crystal  space group  case  functional  remark  smallest-magnitude principal value of the ¹⁹³Ir hyperfine tensor [MHz]  ¹⁹³Ir A-tensor principal component (middle by magnitude) [MHz]  iridium-193 hyperfine tensor eigenvalue with the largest absolute value [MHz]
wurtzite GaN  P63mc  interstitial Ir, charge 0, spin 1/2, about Cs symmetry, nucleus: Ir with 3 N at 1.99 to 2.44 Å and 5 Ga at 2.21 to 2.58 Å, part of the defect and with the most spin  hybrid DFT (HSE06)  transition-metal guests' couplings missed their lab check; much of the isotropic part may be the PAW potential's error; the PAW potential made test molecules' isotropic parts too large; the orbital term is left out, and may be large; the isotropic part lacks core polarization; in a test radical the isotropic part was over 25% off the all-electron value  -31.7  -51.2  -93.5